Task: estimate the r²SCAN result for Si substituting for Sb (next to 4 Sb and 6 Zr) in Zr3Sb4 in I4/mmm (12.5% Si).
Answer: density of electronic states g(E) within roughly 0.4 eV on either side of the Fermi level 0.489 states/eV per atom